DFT results

## PtO(cod)* → PtO* + cod* over the Pt(111) slab, cod: 1,5-cyclooctadiene
optB88-vdW//rev-vdW-DF2 results
remark: this method puts whole depositions too far uphill
reaction energy at infinite separation of the adsorbed species: 0.61 eV

## the reaction HfNF3* → HfF3* + N* on Hf/N-terminated HfN(100)
rev-vdW-DF2 results
remark: this method puts whole depositions too far uphill
reaction energy at infinite separation of the adsorbed species: 2.65 eV

## the reaction Ir(hfac)(CO)2* + H* → Ir(CO)2* + Hhfac* on Ir(211), Hhfac: hexafluoroacetylacetone (enol), hfac: hexafluoroacetylacetonate
rev-vdW-DF2 results
remark: this method puts whole depositions too far uphill
reaction energy at infinite separation of the adsorbed species: -0.38 eV

## a-SiO2 at a surface coverage of 4.1 OH/nm², reaction O-H* + O-BH2* → (O)2BH* + H2 (later ligand exchange; following O-H* + BH3 → O-BH2* + H2; the grafted B is bonded to one O and one OH of the surface), lateral cell size 1.45 nm²
HSE06-D3(BJ)//r2SCAN+rVV10 results
remark: not checked against measurements; one patch of a glass that a learned potential made
energy of reaction including desorption of the gaseous product: -0.82 eV
surface reaction energy before desorption of the gaseous product: -0.91 eV
energy cost of releasing the product molecule from the surface into the gas phase: 0.10 eV

## surface reaction CCHCHCHCC* + O* ⟶ CCCHCHCC* + OH* on the Rh(100) slab
r2SCAN+rVV10//rev-vdW-DF2 results
remark: not checked against measurements
reaction energy at infinite separation of the adsorbed species: -0.32 eV

## breakup of surface-bound HCOOH into adsorbed HCO and OH fragments on the (321) face of molybdenum already carrying 1.2 C6H6 per square nanometer, lateral cell area: 1.67 nm²
RPBE//rev-vdW-DF2 results
remark: not checked against measurements
reaction energy at infinite separation of the adsorbed species: -1.47 eV

## a-LaAlO3, reaction Al-O + NH3 → Al-NH2 + H-O of one molecule with one Al-O bond, for cleavage of one typical Al–O bond of length 1.79 Å, Al center bound to 4 O, departing O bound to 2 Al and 1 La, angles at O of 93° and 126° to the bond
rev-vdW-DF2 on r2SCAN+rVV10 geometries results
remark: the same calculation in r2SCAN+rVV10 missed its lab check on reaction energies; a learned potential made the glass; other bonds change too; the search is unsure in glasses with a metal; the attacked bond doesn't fully break; includes a lasting rearrangement of the glass
ΔrE relative to the infinitely separated molecule and glass, negative if exoergic: 1.22 eV

## CH3C(CH2)NCCH3* → CH3CNC(CH2)CH2* + H* on Co/Si-terminated CoSi2(110)
rev-vdW-DF2 results
remark: not checked against measurements; the surface itself rearranges
reaction energy at infinite separation of the adsorbed species: 0.10 eV

## reaction Ti(CH3)2(Cp)* → Ti(CH3)(Cp)* + CH3* on Si-terminated TiSi(210) (axes b < c < a)
rev-vdW-DF2 results
remark: this method puts whole depositions too far uphill
reaction energy at infinite separation of the adsorbed species: -0.21 eV

## borophosphosilicate glass (BPSG) with 3 B and 2 P atoms per 14 Si atoms (Si28B6P4O75 cell), reaction Si-O + HBr → Si-Br + H-O of one molecule with one Si-O bond, attack at the Si of one SiO4 unit, 1.61 Å bond taken as typical, leaving O shared by 2 Si with a bridging angle of 150°
r2SCAN+rVV10 results
remark: this method missed its lab check on reaction energies; the glass is a bond-switching model
ΔrE relative to the infinitely separated molecule and glass, negative if exoergic: 1.14 eV

## the reaction SiI3CH3* → SiI2CH3* + I* on Si/Ti-terminated Ti5Si3(0001)
optB88-vdW//rev-vdW-DF2 results
remark: not checked against measurements; the program warned about an electronic state
reaction energy at infinite separation of the adsorbed species: -3.27 eV

## unpassivated Co(0001) surface, reaction WF4* → WF3* + F* (further dissociation; following WF6 → WF5* + F* and then WF5* → WF4* + F*; the grafted W is bonded to five Co of the surface), lateral cell area of 0.84 nm²
r2SCAN+rVV10 results
remark: not checked against measurements
reaction energy: 1.33 eV
energy of reaction to the product, lowest-energy site found: 0.85 eV

## otherwise hydrogen-terminated Si(001) 2x1 surface with non-rebonded SB-type steps, reaction Ga(CH3)3(g) → Ga(CH3)2* + CH3* (dissociative adsorption) at two neighbouring atoms of a step's edge (bare Si and bare Si), lateral cell area of 4.73 nm²
r2SCAN+rVV10 results
remark: not checked against measurements
reaction energy from separated reactants to product: -2.89 eV

## the reaction CH2CH* → CH2* + CH* on Al-terminated NiAl(100)
rev-vdW-DF2 results
remark: not checked against measurements
reaction energy at infinite separation of the adsorbed species: -0.48 eV

## CHNH2(ads) → CHNH(ads) + H(ads) on Al-terminated D023-ZrAl3(110)
rev-vdW-DF2 results
remark: not checked against measurements
reaction energy at infinite separation of the adsorbed species: -0.57 eV

## reaction Al(N(CH3)2)2(iPr-amd)* → Al(N(CH3)2)(iPr-amd)* + N(CH3)2* on Al-terminated Ni2Al3(10-11), iPr-amd: N,N'-diisopropylacetamidinate
rev-vdW-DF2 results
remark: this method puts whole depositions too far uphill
reaction energy at infinite separation of the adsorbed species: -0.74 eV